Calculated properties

CaO2 in Pna21 was studied in r²SCAN (remark: doubtful), where its hole effective mass (harmonic mean over directions) equals 3.651 m₀.

CdB2O4 in I4/m (-1.2% uniaxial strain parallel to [001]) was studied in GLLB-SC, where its hole effective mass (harmonic mean over directions) equals 1.569 m₀.

Within rVV10, C12H14N4O6Hg in P-1 (lattice fixed to that of C12H14N4O6Zn) (remark: doubtful) is found to have a hole effective mass (harmonic mean over directions) of 3.595 m₀.

CO2-III in Cmce (at 0.5 GPa) was studied in EV93, where its hole effective mass (harmonic mean over directions) equals 3.129 m₀.

SiCl4 in C2/c was studied in LDA (remark: doubtful), where its hole effective mass (harmonic mean over directions) equals 6.342 m₀.

MgCuGaTe3 in Cm was studied in N12 (remark: doubtful), where its hole effective mass (harmonic mean over directions) equals 0.206 m₀.

Ca2ZrPdO6 in Fm-3m was studied in PBEsol (remark: doubtful), where its hole effective mass (harmonic mean over directions) equals 1.850 m₀.

Within PBEsol, Ba2Sc2S5 in Ima2 (lattice fixed to that of Ba2Lu2S5) is found to have a hole effective mass (harmonic mean over directions) of 0.477 m₀.

C3Cl6 in P-1 was studied in rVV10 (remark: doubtful), where its hole effective mass (harmonic mean over directions) equals 3.853 m₀.

C3H9ClSn in P2_1/m was studied in LDA (remark: doubtful), where its hole effective mass (harmonic mean over directions) equals 3.329 m₀.

NaCu7O4 in C2/m was studied in r²SCAN (remark: doubtful), where its hole effective mass (harmonic mean over directions) equals 0.876 m₀.

C4O2Se4 in P21/c was studied in r²SCAN+D3(BJ), where its hole effective mass (harmonic mean over directions) equals 3.038 m₀.